amorphous In-Ga-Zn oxide (In:Ga:Zn = 3:1:1), Ga atom (bonded to 4 O; 3.07 Å from the defect) at interstitial H (charge -1; as H on metal; nearest metals Ga at 1.6 Å, Ga at 2.1 Å, Ga at 3.1 Å, In at 3.2 Å and In at 3.2 Å) by DFT-r2SCAN (remark: not checked against measurements; a learned potential made the glass; usually not the lowest form at this charge; without the cell's charged background, about 0.2 eV higher per unit of positive charge; with the core hole its sign may differ) → initial-state Ga 1s binding-energy shift (relative to its element's mean in the defect-free film) -0.33 eV, initial-state Ga 1s binding-energy shift (relative to the same atom without the defect) -0.46 eV
wurtzite ZnO (P63mc), N on O's site next to Si on Zn's site, charge +1, atom: O with 1 Si at 1.69 Å and 3 Zn at 2.09 to 2.14 Å, 1.7 Å from the defect by DFT-r2SCAN → Bader charge of O (ground state) -1.48 e, change in the Bader charge of O (from the perfect crystal) -0.21 e
surface reaction CH2_ads → CH_ads + H_ads on NiSi(010) terminated by both Ni and Si atoms (axis convention b < a < c) by rev-vdW-DF2 (remark: not checked against measurements) → reaction energy (each species adsorbed separately) 0.21 eV
OH-terminated amorphous SiO2 (4.1 OH nm⁻²), reaction O-H* + HfCpCl3 → O-Hf(C5H5)Cl2* + HCl (HfCpCl3 = trichloro(cyclopentadienyl)hafnium) at a full inhibitor layer of bis(dimethylamino)dimethylsilane (bound by SiMe2(NMe2)2 + H* → SiC4H12N* + C2H7N; 2.1 per nm²), less one molecule per cell,, surface cell area 1.45 nm², p = 10 Pa by transition-state theory on rev-vdW-DF2//r2SCAN+rVV10 (remark: not checked against measurements; one patch of a glass that a learned potential made; the reference layer relaxed to a lower form; the slab has a lower form; with estimated vibrations) → Arrhenius activation energy of the reaction from the adsorbed state (250 °C) 0.66 eV, log10 of the rate constant of the reaction from the adsorbed state in s⁻¹ (250 °C) 6.2, log10 of the reverse rate constant in s⁻¹ (250 °C) 8.4, Arrhenius activation energy of desorption of the gaseous product (250 °C) 0.21 eV, log10 of the rate constant of desorption of the gaseous product in s⁻¹ (250 °C) 12.4, log10 of the reaction probability per collision (250 °C) -6.2
amorphous InGaZnO_x (In/Ga/Zn molar ratio 2/2/1), O atom (of a hydroxyl; neighbours Ga at 1.89 Å (which has 4 O), In at 2.17 Å (6 O); H at 0.994 Å; 0.99 Å from the defect) at interstitial H (charge +1; as a hydroxyl; nearest metals Ga at 2.4 Å, In at 2.5 Å, Ga at 2.7 Å, Ga at 2.8 Å and In at 3.2 Å), 1 eV smearing, energy calibration from the experimental ZnO peak position by r2SCAN with a full core hole (remark: not checked against measurements; a learned potential made the glass) → peak cross-section of the O K-edge absorption (the only peak) 1.50 Mb
H-passivated Si(100)-(2×1), each dimer atom bonded to one H, reaction Si-H* + SiMe3Cl → Si-SiMe3* + HCl (ligand exchange on a hydrogen-ended surface), slab model with a 1.18 nm² lateral cell by transition-state theory on HSE06-D3(BJ)//r2SCAN+rVV10 (remark: not checked against measurements) → log10 of the rate of crossing the barrier in s⁻¹ (from the gas at 1 Torr, per free site, 100 °C) -18.0, log10 of the rate of crossing the barrier in s⁻¹ (from the gas at 1 Torr, per free site, 200 °C) -13.9, log10 of the rate of crossing the barrier in s⁻¹ (from the gas at 1 Torr, per free site, 300 °C) -11.3, log10 of the rate of crossing the barrier in s⁻¹ (from the gas at 1 Torr, per free site, 400 °C) -9.4, log10 of the rate constant of crossing the barrier in s⁻¹ (from the adsorbed state, 100 °C) -11.8, log10 of the rate constant of crossing the barrier in s⁻¹ (from the adsorbed state, 200 °C) -6.7
wurtzite GaN (No. 186), Sb on the Ga site (SbGa), total magnetic moment 1 μB for q = +1 and 0 μB for q = 0 by DFT-HSE06 (remark: such energies were too low in their lab check) → vertical photoionization energy (electron release from charge 0) 1.87 eV, vertical emission energy if radiative (hole capture at charge 0) 1.34 eV
wurtzite AlN (No. 186), H–H defect pair (H(i)–H(i)), lowest formation energy configuration for each q by DD-r2SCAN (remark: not checked against measurements) → lowest principal value of the elastic dipole (positive if it expands the crystal) (charge 0) 6.0 eV, middle principal value of the elastic dipole (positive if it expands the crystal) (charge 0) 6.0 eV, highest principal value of the elastic dipole (positive if it expands the crystal) (charge 0) 6.6 eV